Computed values

## clean (100)-oriented TiN surface, surface Ti atom (bonded to H and 5 N; 0.1 Å below the adsorbate-free surface's top heavy atom; one of 2 alike) beside intact adsorbed SiH3(NiPr2), adsorbed at an areal density of 0.86/nm²
r²SCAN on r²SCAN+rVV10 geometries results
Bader effective charge of titanium in the ground state: 1.82 e
Bader charge of Ti with the core hole (hole charge included): 1.44 e

## bare C54-phase TiSi2(001), surface Ti atom (bonded to 8 Si, and to Co of the adsorbate; level with the adsorbate-free surface's top heavy atom) beside reacted CoCp(CO)2 (split into C5H5Co (on Si and Ti), CO (on Ti) and CO (on Si and Ti)), adsorbed at an areal density of 0.64/nm²
r²SCAN on r²SCAN+rVV10 geometries results
remark: the thin slab distorts; the surface is metastable, as it has a lower form; other products may be lower
Bader effective charge of titanium in the ground state: 1.31 e
Bader charge of Ti with the core hole (hole charge included): 0.91 e

## bare anatase-phase TiO2 (101) substrate, surface Ti atom (bonded to 6 O; 1.4 Å below the surface's top heavy atom; one of 6 alike)
r²SCAN on r²SCAN+rVV10 geometries results
Bader effective charge of titanium in the ground state: 2.30 e
Bader charge of Ti with the core hole (hole charge included): 2.09 e

## β-Si3N4(0001) termination carrying 6.0 NH2 + 6.0 NH per nm², Ti atom (bonded to 4 O, and to N of the surface) of intact adsorbed Ti(OiPr)4, adsorbed at an areal density of 0.67/nm²
r²SCAN on r²SCAN+rVV10 geometries results
Bader effective charge of titanium in the ground state: 2.25 e